First-principles data

* amorphous InGaZnO4 (cooled at 270 K/ps), O atom (bonded to 3 Ga; 1.98 Å from the defect) at interstitial H (charge -1; as a hydroxyl; nearest metals Ga at 2.5 Å, Zn at 2.6 Å, Ga at 2.6 Å, In at 2.8 Å and Ga at 3.0 Å): r2SCAN (remark: not checked against measurements; a learned potential made the glass; metals trap two of the electrons, and in HSE06 such forms are almost never as stable as charge +1; includes a lasting rearrangement of the glass; without the cell's charged background, about 0.2 eV higher per unit of positive charge; with the core hole its sign may differ) initial-state O 1s core-level binding energy shift relative to the O average in the defect-free film 1.29 eV, O 1s BE shift (initial state only, same atom, defective minus pristine) 0.69 eV
* amorphous In-Zn mixed oxide with a molar In-to-Zn ratio of 1:3, O atom (bonded to 2 In and 2 Zn; 2.68 Å from the defect) at interstitial H (charge -1; as a hydroxyl; nearest metals Zn at 2.6 Å, In at 2.7 Å, In at 2.8 Å, Zn at 2.9 Å and Zn at 2.9 Å): r2SCAN (remark: not checked against measurements; a learned potential made the glass; it may ionize in a larger cell; metals trap two of the electrons, and in HSE06 such forms are almost never as stable as charge +1; without the cell's charged background, about 0.2 eV higher per unit of positive charge; with the core hole its sign may differ) initial-state O 1s core-level binding energy shift relative to the O average in the defect-free film 0.30 eV, O 1s BE shift (initial state only, same atom, defective minus pristine) -0.06 eV
* amorphous In-Ga-Zn oxide (In:Ga:Zn = 2:1:1), O atom (bonded to 2 In, 1 Ga and 1 Zn; 3.11 Å from the defect) at an O vacancy (charge +2; the missing O was bonded to 3 In and 1 Zn; nearest metals In at 2.1 Å, In at 2.4 Å, Zn at 2.5 Å, In at 2.8 Å and Zn at 3.1 Å): r2SCAN (remark: not checked against measurements; a learned potential made the glass; includes a lasting rearrangement of the glass; without the cell's charged background, about 0.2 eV higher per unit of positive charge; with the core hole its sign may differ) initial-state O 1s core-level binding energy shift relative to the O average in the defect-free film 0.40 eV, O 1s BE shift (initial state only, same atom, defective minus pristine) 0.20 eV
* In<sub>2</sub>O<sub>3</sub> (amorphous), O atom (bonded to 4 In; 2.87 Å from the defect) at interstitial H (charge -1; as H on metal; nearest metals In at 1.8 Å, In at 2.0 Å, In at 2.8 Å, In at 3.2 Å and In at 3.3 Å): r2SCAN (remark: not checked against measurements; a learned potential made the glass; usually not the lowest form at this charge; without the cell's charged background, about 0.2 eV higher per unit of positive charge; with the core hole its sign may differ) initial-state O 1s core-level binding energy shift relative to the O average in the defect-free film 0.63 eV, O 1s BE shift (initial state only, same atom, defective minus pristine) -0.17 eV
* non-crystalline In–Ga–Zn oxide with [In]:[Ga]:[Zn] = 2:3:1, O atom (of a hydroxyl; neighbours Ga at 1.90 Å (which has 4 O), Ga at 1.98 Å (3 O); H at 1.003 Å; 1.0 Å from the defect) at interstitial H (charge -1; as a hydroxyl; nearest metals Ga at 2.5 Å, Ga at 2.7 Å, In at 2.8 Å, In at 3.0 Å and Ga at 3.2 Å): r2SCAN (remark: not checked against measurements; a learned potential made the glass; it may ionize in a larger cell; metals trap two of the electrons, and in HSE06 such forms are almost never as stable as charge +1; without the cell's charged background, about 0.2 eV higher per unit of positive charge; with the core hole its sign may differ) initial-state O 1s core-level binding energy shift relative to the O average in the defect-free film 0.28 eV, O 1s BE shift (initial state only, same atom, defective minus pristine) 0.35 eV
* non-crystalline In–Ga–Zn oxide with [In]:[Ga]:[Zn] = 3:1:1, O atom (bonded to 2 In and 2 Zn; 3.92 Å from the defect) at interstitial H (charge +1; as a hydroxyl; nearest metals Zn at 2.4 Å, In at 2.6 Å, Ga at 2.7 Å, In at 3.1 Å and In at 3.1 Å): r2SCAN (remark: not checked against measurements; a learned potential made the glass; without the cell's charged background, about 0.2 eV higher per unit of positive charge; with the core hole its sign may differ) initial-state O 1s core-level binding energy shift relative to the O average in the defect-free film 0.02 eV, O 1s BE shift (initial state only, same atom, defective minus pristine) 0.03 eV
* amorphous In-Ga-Zn oxide (In:Ga:Zn = 2:1:2), O atom (bonded to 1 In, 1 Ga and 1 Zn; 3.59 Å from the defect) at interstitial H (charge +1; as a hydroxyl; nearest metals In at 2.5 Å, In at 2.7 Å, In at 2.8 Å, Zn at 2.8 Å and In at 2.9 Å): r2SCAN (remark: not checked against measurements; a learned potential made the glass; includes a lasting rearrangement of the glass; without the cell's charged background, about 0.2 eV higher per unit of positive charge; with the core hole its sign may differ) initial-state O 1s core-level binding energy shift relative to the O average in the defect-free film -0.28 eV, O 1s BE shift (initial state only, same atom, defective minus pristine) 0.01 eV
* amorphous In-Zn mixed oxide with a molar In-to-Zn ratio of 1:1, O atom (bonded to 4 In; 3.10 Å from the defect) at an O vacancy (charge +2; the missing O was bonded to 4 In; nearest metals In at 2.3 Å, In at 2.3 Å, In at 2.3 Å, In at 2.5 Å and In at 3.3 Å): r2SCAN (remark: not checked against measurements; a learned potential made the glass; the structure isn't a minimum in HSE06; includes a lasting rearrangement of the glass; without the cell's charged background, about 0.2 eV higher per unit of positive charge; with the core hole its sign may differ) initial-state O 1s core-level binding energy shift relative to the O average in the defect-free film -0.19 eV, O 1s BE shift (initial state only, same atom, defective minus pristine) -0.08 eV
* amorphous In-Ga-Zn oxide (In:Ga:Zn = 10:1:1), O atom (bonded to 3 In; 3.44 Å from the defect) at interstitial H (charge +1; as a hydroxyl; nearest metals Ga at 2.4 Å, In at 2.6 Å, In at 2.9 Å, In at 3.1 Å and In at 3.3 Å): r2SCAN (remark: not checked against measurements; a learned potential made the glass; includes a lasting rearrangement of the glass; without the cell's charged background, about 0.2 eV higher per unit of positive charge; with the core hole its sign may differ) initial-state O 1s core-level binding energy shift relative to the O average in the defect-free film -0.10 eV, O 1s BE shift (initial state only, same atom, defective minus pristine) -0.02 eV
* amorphous In-Ga-Zn oxide (In:Ga:Zn = 5:1:3), O atom (bonded to 1 Ga and 2 Zn; 2.65 Å from the defect) at an O vacancy holding one H (charge -1; as H on metal; the missing O was bonded to 1 Ga and 2 Zn; nearest metals Zn at 2.0 Å, Zn at 2.0 Å, Ga at 2.1 Å, In at 2.6 Å and Ga at 3.3 Å): r2SCAN (remark: not checked against measurements; a learned potential made the glass; metals trap two of the electrons, and in HSE06 such forms are almost never as stable as charge +1; without the cell's charged background, about 0.2 eV higher per unit of positive charge; with the core hole its sign may differ) initial-state O 1s core-level binding energy shift relative to the O average in the defect-free film -0.10 eV, O 1s BE shift (initial state only, same atom, defective minus pristine) -0.09 eV
* non-crystalline In–Ga–Zn oxide with [In]:[Ga]:[Zn] = 1:3:6, O atom (bonded to 2 Ga and 1 Zn; 3.90 Å from the defect) at interstitial H (charge +1; as a hydroxyl; nearest metals Zn at 2.2 Å, Zn at 2.4 Å, Zn at 2.4 Å, Ga at 2.6 Å and Zn at 2.8 Å): r2SCAN (remark: not checked against measurements; a learned potential made the glass; includes a lasting rearrangement of the glass; without the cell's charged background, about 0.2 eV higher per unit of positive charge; with the core hole its sign may differ) initial-state O 1s core-level binding energy shift relative to the O average in the defect-free film 0.00 eV, O 1s BE shift (initial state only, same atom, defective minus pristine) 0.24 eV
* amorphous In-Ga oxide (In:Ga = 1:5), O atom (bonded to 3 Ga; 3.41 Å from the defect) at interstitial H (charge -1; as H on metal; nearest metals Ga at 1.5 Å, Ga at 2.8 Å, Ga at 3.1 Å, Ga at 3.3 Å and In at 3.4 Å): r2SCAN (remark: not checked against measurements; a learned potential made the glass; usually not the lowest form at this charge; without the cell's charged background, about 0.2 eV higher per unit of positive charge; with the core hole its sign may differ) initial-state O 1s core-level binding energy shift relative to the O average in the defect-free film -0.25 eV, O 1s BE shift (initial state only, same atom, defective minus pristine) 0.02 eV
* amorphous In-Ga-Zn oxide (In:Ga:Zn = 3:1:2), O atom (bonded to 4 In; 3.14 Å from the defect) at an O vacancy holding two H (charge +2; as one H on metal and a hydroxyl; the missing O was bonded to 2 In, 1 Ga and 1 Zn; nearest metals In at 2.0 Å, In at 2.2 Å, Ga at 2.2 Å, Zn at 2.9 Å and Ga at 3.4 Å): r2SCAN (remark: not checked against measurements; a learned potential made the glass; without the cell's charged background, about 0.2 eV higher per unit of positive charge; with the core hole its sign may differ) initial-state O 1s core-level binding energy shift relative to the O average in the defect-free film 0.18 eV, O 1s BE shift (initial state only, same atom, defective minus pristine) 0.08 eV
* Ga<sub>2</sub>O<sub>3</sub> (amorphous), O atom (bonded to 3 Ga; 3.30 Å from the defect) at interstitial H (charge -1; as H on metal; nearest metals Ga at 1.5 Å, Ga at 2.9 Å, Ga at 2.9 Å, Ga at 3.0 Å and Ga at 3.0 Å): r2SCAN (remark: not checked against measurements; a learned potential made the glass; usually not the lowest form at this charge; includes a lasting rearrangement of the glass; without the cell's charged background, about 0.2 eV higher per unit of positive charge; with the core hole its sign may differ) initial-state O 1s core-level binding energy shift relative to the O average in the defect-free film 0.13 eV, O 1s BE shift (initial state only, same atom, defective minus pristine) 0.10 eV
* amorphous In-Ga mixed oxide with a molar In-to-Ga ratio of 1:1, O atom (bonded to 2 In and 1 Ga; 2.77 Å from the defect) at interstitial H (charge -1; as a hydroxyl; nearest metals In at 2.6 Å, In at 2.7 Å, Ga at 2.8 Å, In at 2.8 Å and In at 3.0 Å): r2SCAN (remark: not checked against measurements; a learned potential made the glass; the structure isn't a minimum in HSE06; metals trap two of the electrons, and in HSE06 such forms are almost never as stable as charge +1; includes a lasting rearrangement of the glass; without the cell's charged background, about 0.2 eV higher per unit of positive charge; with the core hole its sign may differ) initial-state O 1s core-level binding energy shift relative to the O average in the defect-free film -0.10 eV, O 1s BE shift (initial state only, same atom, defective minus pristine) 0.04 eV
* non-crystalline In–Ga–Zn oxide with [In]:[Ga]:[Zn] = 1:3:2, O atom (bonded to 1 Ga and 2 Zn; 3.61 Å from the defect) at interstitial H (charge +1; as a hydroxyl; nearest metals Zn at 2.4 Å, Zn at 2.5 Å, Ga at 2.6 Å, Zn at 2.7 Å and In at 2.7 Å): r2SCAN (remark: not checked against measurements; a learned potential made the glass; without the cell's charged background, about 0.2 eV higher per unit of positive charge; with the core hole its sign may differ) initial-state O 1s core-level binding energy shift relative to the O average in the defect-free film -0.02 eV, O 1s BE shift (initial state only, same atom, defective minus pristine) 0.24 eV
* amorphous In-Zn oxide (In:Zn = 5:1), O atom (bonded to 3 In and 1 Zn; 2.79 Å from the defect) at an O vacancy holding two H (charge 0; as two H on metals; the missing O was bonded to 4 In and 1 Zn; nearest metals Zn at 1.7 Å, In at 2.4 Å, In at 2.6 Å, In at 2.7 Å and In at 2.7 Å): r2SCAN (remark: not checked against measurements; a learned potential made the glass; with the core hole its sign may differ) initial-state O 1s core-level binding energy shift relative to the O average in the defect-free film -0.01 eV, O 1s BE shift (initial state only, same atom, defective minus pristine) 0.13 eV
* non-crystalline In–Ga–Zn oxide with [In]:[Ga]:[Zn] = 4:2:3, O atom (bonded to 2 In, 1 Ga and 1 Zn; 2.70 Å from the defect) at interstitial H (charge -1; as H on metal; nearest metals Zn at 1.7 Å, In at 2.0 Å, Ga at 2.5 Å, Zn at 3.0 Å and In at 3.1 Å): r2SCAN (remark: not checked against measurements; a learned potential made the glass; usually not the lowest form at this charge; includes a lasting rearrangement of the glass; without the cell's charged background, about 0.2 eV higher per unit of positive charge; with the core hole its sign may differ) initial-state O 1s core-level binding energy shift relative to the O average in the defect-free film 0.30 eV, O 1s BE shift (initial state only, same atom, defective minus pristine) -0.35 eV
* non-crystalline In–Ga–Zn oxide with [In]:[Ga]:[Zn] = 1:1:4, O atom (bonded to 1 In, 1 Ga and 2 Zn; 3.49 Å from the defect) at interstitial H (charge +1; as a hydroxyl; nearest metals Zn at 2.5 Å, In at 2.6 Å, Ga at 2.7 Å, In at 2.8 Å and Zn at 2.9 Å): r2SCAN (remark: not checked against measurements; a learned potential made the glass; without the cell's charged background, about 0.2 eV higher per unit of positive charge; with the core hole its sign may differ) initial-state O 1s core-level binding energy shift relative to the O average in the defect-free film 0.06 eV, O 1s BE shift (initial state only, same atom, defective minus pristine) 0.08 eV
* amorphous Ga-Zn mixed oxide with a molar Ga-to-Zn ratio of 2:1, O atom (bonded to 2 Ga and 1 Zn; 2.97 Å from the defect) at an O vacancy holding one H (charge +1; as H on metal; the missing O was bonded to 2 Ga and 1 Zn; nearest metals Ga at 1.8 Å, Zn at 2.2 Å, Ga at 2.8 Å, Ga at 3.1 Å and Ga at 3.3 Å): r2SCAN (remark: not checked against measurements; a learned potential made the glass; without the cell's charged background, about 0.2 eV higher per unit of positive charge; with the core hole its sign may differ) initial-state O 1s core-level binding energy shift relative to the O average in the defect-free film 0.00 eV, O 1s BE shift (initial state only, same atom, defective minus pristine) -0.12 eV
* amorphous In-Zn mixed oxide with a molar In-to-Zn ratio of 2:1, O atom (bonded to 3 In and 1 Zn; 3.40 Å from the defect) at an O vacancy (charge +2; the missing O was bonded to 4 In; nearest metals In at 2.0 Å, In at 2.1 Å, In at 2.3 Å, In at 2.6 Å and In at 3.4 Å): r2SCAN (remark: not checked against measurements; a learned potential made the glass; without the cell's charged background, about 0.2 eV higher per unit of positive charge; with the core hole its sign may differ) initial-state O 1s core-level binding energy shift relative to the O average in the defect-free film -0.05 eV, O 1s BE shift (initial state only, same atom, defective minus pristine) -0.14 eV
* non-crystalline In–Ga–Zn oxide with [In]:[Ga]:[Zn] = 1:2:1, O atom (bonded to 1 In and 2 Ga; 1.60 Å from the defect) at interstitial H (charge -1; as a hydroxyl; nearest metals Ga at 2.3 Å, In at 2.5 Å, Ga at 2.6 Å, In at 2.8 Å and Ga at 2.9 Å): r2SCAN (remark: not checked against measurements; a learned potential made the glass; it may ionize in a larger cell; metals trap two of the electrons, and in HSE06 such forms are almost never as stable as charge +1; includes a lasting rearrangement of the glass; without the cell's charged background, about 0.2 eV higher per unit of positive charge; with the core hole its sign may differ) initial-state O 1s core-level binding energy shift relative to the O average in the defect-free film 0.48 eV, O 1s BE shift (initial state only, same atom, defective minus pristine) 0.25 eV
* non-crystalline In–Ga–Zn oxide with [In]:[Ga]:[Zn] = 1:1:2, O atom (neighbours Ga at 1.82 Å (which has 4 O), Ga at 1.82 Å (4 O), In at 2.21 Å (6 O); 2.55 Å from the defect) at an O vacancy holding one H (charge +1; as H on metal; the missing O was bonded to 1 Ga and 2 Zn; nearest metals Zn at 1.7 Å, Zn at 1.8 Å, Ga at 2.6 Å, Zn at 3.1 Å and Ga at 3.2 Å): r2SCAN (remark: not checked against measurements; a learned potential made the glass; without the cell's charged background, about 0.2 eV higher per unit of positive charge; with the core hole its sign may differ) initial-state O 1s core-level binding energy shift relative to the O average in the defect-free film 0.00 eV, O 1s BE shift (initial state only, same atom, defective minus pristine) 0.25 eV
* non-crystalline In–Ga–Zn oxide with [In]:[Ga]:[Zn] = 2:1:3, O atom (neighbours Ga at 1.84 Å (which has 4 O), Zn at 1.95 Å (4 O), In at 2.19 Å (6 O); 3.5 Å from the defect) at an O vacancy holding one H (charge -1; as H on metal; the missing O was bonded to 1 In, 1 Ga and 2 Zn; nearest metals In at 1.9 Å, Ga at 1.9 Å, Zn at 2.4 Å, Zn at 2.4 Å and Zn at 3.4 Å): r2SCAN (remark: not checked against measurements; a learned potential made the glass; it may ionize in a larger cell; metals trap two of the electrons, and in HSE06 such forms are almost never as stable as charge +1; without the cell's charged background, about 0.2 eV higher per unit of positive charge; with the core hole its sign may differ) initial-state O 1s core-level binding energy shift relative to the O average in the defect-free film -0.22 eV, O 1s BE shift (initial state only, same atom, defective minus pristine) -0.88 eV